Within DFT-r2SCAN, LaPtNbO6 (space group P21/m) is found to have a calculated band gap of 1.32 eV.
Within optB86b-vdW, CuTe2F (space group P21/c) is found to have a V/N of 24.1 Å³/atom.
Within r2SCAN+rVV10, In₂TeSe₅ (space group P2₁2₁2, No. 18) is found to have a V/N of 30.4 Å³/atom.
TiFe₂O₅ (space group C2, No. 5) (transition: Néel) was studied in HSE06 fit to orders, where its MFA antiferromagnetic ordering temperature T_N by total-energy mapping with the HSE06 hybrid functional equals 680 K, its paramagnetic Curie temperature θp by energy-mapping analysis with HSE06 equals -726 K, its magnon bandwidth from HSE06 energy mapping equals 78 meV and its spin-wave velocity vsw from exchange constants fitted to magnetic orders in HSE06 equals 19.8 km/s.
MoMgN₂ (space group R3m, No. 160) was studied in DFT-r2SCAN, where its K0 equals 260 GPa.
Within r2SCAN+U, MnSi₂B₂O₈ (space group P3̄, No. 147) (remark: the magnetic order is undecided) is found to have a net magnetization of 0.00 μB per atom.
Within DFT-r2SCAN, Ru₂Ni₂Ac₂PbSrO₁₂ (space group P1̄, No. 2) is found to have a V/N of 12.4 Å³/atom.
Within AFQMC on cohesion (against r2SCAN), GaZnPS (space group R3m, No. 160) is found to have an AFQMC correction to E_coh of 0.07 eV atom⁻¹.